Computed values

With HSE06 hybrid DFT, we obtain for BaCaInN (Cmcm, no. 63) a calculated band gap with spin-orbit coupling of 0.00 eV.
Calculations on La4SiTeSe2 (P2/m, no. 10) with HSE06 hybrid DFT yield a calculated band gap with spin-orbit coupling of 0.00 eV.
Calculations on La6Sb2Te3Se (C2/m) with HSE06 hybrid DFT yield a calculated band gap with spin-orbit coupling of 0.00 eV.
Calculations on AcAuZn (P6_3/mmc, no. 194) with r2SCAN meta-GGA yield a calculated band gap with spin-orbit coupling of 0.00 eV.
Calculations on ThPu2Se3 (C2/m, no. 12) with r2SCAN+rVV10 yield a calculated band gap with spin-orbit coupling of 0.00 eV.
Calculations on Zn8Sb (I4/mmm, no. 139) with r2SCAN meta-GGA yield a calculated band gap with spin-orbit coupling of 0.00 eV.
Calculations on Ti3Cu2Au (P4mm, no. 99) with r2SCAN meta-GGA yield a calculated band gap with spin-orbit coupling of 0.00 eV.
Calculations on Ti8Ta (I4/mmm, no. 139) with r2SCAN meta-GGA yield a calculated band gap with spin-orbit coupling of 0.00 eV.
Calculations on AgInUTe3 (Cmcm, no. 63) with r2SCAN+rVV10 yield a calculated band gap with spin-orbit coupling of 0.00 eV.
With r2SCAN+rVV10, we obtain for TiTa2Te6 (C2/m, no. 12) a calculated band gap with spin-orbit coupling of 0.00 eV.
With HSE06 hybrid DFT, we obtain for LaWON2 (P2_1/c, no. 14) a calculated band gap with spin-orbit coupling of 0.00 eV.
With r2SCAN+U+rVV10, we obtain for RbTl2MnI6 (P1) a calculated band gap with spin-orbit coupling of 0.00 eV.
With r2SCAN meta-GGA, we obtain for Sc3Hf2 (C2/c, no. 15) a calculated band gap with spin-orbit coupling of 0.00 eV.
Calculations on Ca3Sc2Bi4 (C2/m) with HSE06 hybrid DFT yield a calculated band gap with spin-orbit coupling of 0.00 eV.
Calculations on Tl3Pu2VS6 (C2/m, no. 12) with r2SCAN meta-GGA yield a calculated band gap with spin-orbit coupling of 0.00 eV.
With r2SCAN meta-GGA, we obtain for Ba2Ag4Sn3Ge (P-4m2, no. 115) a calculated band gap with spin-orbit coupling of 0.00 eV.
With r2SCAN meta-GGA, we obtain for V5W4Rh (P4/mmm) a calculated band gap with spin-orbit coupling of 0.00 eV.
Calculations on TmPdSn (P-62m, no. 189) with r2SCAN meta-GGA (remark: 4f levels left out) yield a calculated band gap with spin-orbit coupling of 0.00 eV.
Calculations on Rb4InAsCl12 (P4/mmm, no. 123) with HSE06 hybrid DFT yield a calculated band gap with spin-orbit coupling of 1.58 eV.
Calculations on W3MoTe2Se4S2 (P3m1, no. 156) with r2SCAN+rVV10 yield a calculated band gap with spin-orbit coupling of 0.00 eV.
With r2SCAN meta-GGA, we obtain for PdAuSn6 (C2/m, no. 12) a calculated band gap with spin-orbit coupling of 0.00 eV.
With r2SCAN meta-GGA, we obtain for Mg3WPt12 (P4/mmm, no. 123) a calculated band gap with spin-orbit coupling of 0.00 eV.
With r2SCAN meta-GGA, we obtain for TaRu2P (Pnma, no. 62) a calculated band gap with spin-orbit coupling of 0.00 eV.
With r2SCAN meta-GGA, we obtain for La3PtAg2In3 (P-62m, no. 189) a calculated band gap with spin-orbit coupling of 0.00 eV.
With r2SCAN meta-GGA, we obtain for SrAgAu2In (I-4m2) a calculated band gap with spin-orbit coupling of 0.00 eV.
Calculations on Hg2InCl (Cmcm, no. 63) with HSE06 hybrid DFT yield a calculated band gap with spin-orbit coupling of 0.00 eV.
Calculations on Mg6Ga5Sn (Cmmm, no. 65) with r2SCAN meta-GGA yield a calculated band gap with spin-orbit coupling of 0.00 eV.
Calculations on Mg2Pd8Bi (C2/m) with r2SCAN meta-GGA yield a calculated band gap with spin-orbit coupling of 0.00 eV.
With r2SCAN meta-GGA, we obtain for Li2CmMo4PoO16 (P-4, no. 81) a calculated band gap with spin-orbit coupling of 0.10 eV.
Calculations on β-Ta (P-42_1m, no. 113) with r2SCAN meta-GGA yield a calculated band gap with spin-orbit coupling of 0.00 eV. As measured, Ta (Im-3m) has a band gap of 0 eV (a metal, no gap).
Calculations on Mg9In2Bi (P4/mmm) with r2SCAN meta-GGA yield a calculated band gap with spin-orbit coupling of 0.00 eV.
With r2SCAN meta-GGA, we obtain for PtAg5Zn6 (Immm, no. 71) a calculated band gap with spin-orbit coupling of 0.00 eV.